Calculated properties

YUO4 in P4/mmm, +2.4% biaxial strain in the (001) plane, other dimensions held by PBEsol (remark: doubtful) => D(E) averaged from about 0.2 eV below to about 0.2 eV above E_F 0.854 states/eV per atom, spin polarization near the Fermi level 98.46 %
Ag3RuHf4 in P4/mmm, No. 123 by LDA => D(E) averaged from about 0.2 eV below to about 0.2 eV above E_F 0.931 states/eV per atom
V3B2 in P4/mbm, No. 127 by LDA => D(E) averaged from about 0.2 eV below to about 0.2 eV above E_F 0.371 states/eV per atom
NiPt4Co2Fe in P2/m, No. 10, biaxial ε_∥ = -0.5%, (100) plane by N12 => D(E) averaged from about 0.2 eV below to about 0.2 eV above E_F 1.165 states/eV per atom, spin polarization near the Fermi level -58.79 %, largest atomic spin magnetic moment 2.757 Bohr magnetons
In2AgCo2Pd3 in R3m, No. 160 by HISS => D(E) averaged from about 0.2 eV below to about 0.2 eV above E_F 0.272 states/eV per atom, spin polarization near the Fermi level -14.17 %, largest atomic spin magnetic moment 2.651 Bohr magnetons
CTe2 (carbon ditelluride) in Cmce, No. 64, external pressure of 3 GPa by TASK => D(E) averaged from about 0.2 eV below to about 0.2 eV above E_F 0.064 states/eV per atom
Pt2BaAs in I-42d, No. 122 by LDA+SOC => D(E) averaged from about 0.2 eV below to about 0.2 eV above E_F 0.376 states/eV per atom
Ni2Co2Fe in R3m, No. 160, biaxial ε_∥ = -1.5%, (0001) plane by PBEsol => D(E) averaged from about 0.2 eV below to about 0.2 eV above E_F 1.137 states/eV per atom, spin polarization near the Fermi level -52.91 %, largest atomic spin magnetic moment 2.095 Bohr magnetons, E_strained − E_unstrained 6.397 meV/atom, mean biaxial stress (tension positive) -7.555 GPa
Al2Co2Ir2MnHf in P-4m2, No. 115 by r²SCAN => D(E) averaged from about 0.2 eV below to about 0.2 eV above E_F 0.168 states/eV per atom, spin polarization near the Fermi level 81.41 %, largest atomic spin magnetic moment 3.351 Bohr magnetons
Nb7Ta3 in C2/m, No. 12, biaxial ε_∥ = -0.5%, (010) plane by HSE06 => D(E) averaged from about 0.2 eV below to about 0.2 eV above E_F 1.186 states/eV per atom
Zn4PdPt5 in P4/mmm, No. 123 by revTPSS => D(E) averaged from about 0.2 eV below to about 0.2 eV above E_F 0.431 states/eV per atom
Ca2PtAu in Amm2, +2.4% uniaxial strain along [100] by HSE06 => D(E) averaged from about 0.2 eV below to about 0.2 eV above E_F 0.330 states/eV per atom, ⟨v_F⟩ 6.967 10⁵ m/s, σ (uniaxial, tension positive) 1.532 GPa
PdLaSi2 in Cmcm, No. 63 by HSE06 (remark: doubtful: the k-mesh, or the interpolation on it, may be too coarse) => D(E) averaged from about 0.2 eV below to about 0.2 eV above E_F 0.335 states/eV per atom
MoTa2Ge2Si4 in C222, No. 21 by LDA => D(E) averaged from about 0.2 eV below to about 0.2 eV above E_F 0.244 states/eV per atom
ZnSn2PbTe4 in P4mm, No. 99, external pressure of 6 GPa by r²SCAN => D(E) averaged from about 0.2 eV below to about 0.2 eV above E_F 0.197 states/eV per atom
Pt3Rh in Pm-3m, No. 221, biaxial ε_∥ = +2.4%, (001) plane by HISS => D(E) averaged from about 0.2 eV below to about 0.2 eV above E_F 1.132 states/eV per atom, ⟨v_F⟩ 4.251 10⁵ m/s, E_strained − E_unstrained 2.982 meV/atom, mean biaxial stress (tension positive) 1.817 GPa
AuNi3C in Pm-3m, No. 221, in the Ni3AuO lattice by PBEsol => D(E) averaged from about 0.2 eV below to about 0.2 eV above E_F 0.957 states/eV per atom, spin polarization near the Fermi level 2.65 %, shear modulus (VRH average) 60.42 GPa, VRH Young's modulus 165.7 GPa, elastic constant C11 342.3 GPa, elastic constant C12 150.5 GPa
NiPdTi2Si4 in Pm, No. 6 by HSE06 => D(E) averaged from about 0.2 eV below to about 0.2 eV above E_F 0.241 states/eV per atom
body-centered cubic silver, under uniaxial strain of +3.6% in the [001] direction, other dimensions fixed by PBEsol => D(E) averaged from about 0.2 eV below to about 0.2 eV above E_F 0.284 states/eV per atom, ⟨v_F⟩ 13.67 10⁵ m/s, E_strained − E_unstrained 3.939 meV/atom, σ (uniaxial, tension positive) 2.804 GPa
fcc titanium by rSCAN => D(E) averaged from about 0.2 eV below to about 0.2 eV above E_F 1.579 states/eV per atom, ⟨v_F⟩ 3.487 10⁵ m/s
Al6Cu in C2/m, No. 12 by rSCAN => D(E) averaged from about 0.2 eV below to about 0.2 eV above E_F 0.323 states/eV per atom
TiCo2P2 in I4/mmm, on the lattice of ZrCo2P2 by HSE06 => D(E) averaged from about 0.2 eV below to about 0.2 eV above E_F 0.252 states/eV per atom, spin polarization near the Fermi level -16.03 %, largest atomic spin magnetic moment 0.784 Bohr magnetons
Ag3Au4Pd in I4/mmm, No. 139, (001) plane strained biaxially by +2.4%, remaining dimensions unchanged by r²SCAN => D(E) averaged from about 0.2 eV below to about 0.2 eV above E_F 0.290 states/eV per atom, E_strained − E_unstrained 15.45 meV/atom, mean biaxial stress (tension positive) 5.622 GPa
Ti2Sr2O5 in P4/mmm, No. 123 by HSE12s => D(E) averaged from about 0.2 eV below to about 0.2 eV above E_F 0.144 states/eV per atom, shear modulus (VRH average) 73.43 GPa, VRH Young's modulus 189.9 GPa, elastic constant C11 360.6 GPa, elastic constant C12 134.7 GPa, elastic constant C13 81.10 GPa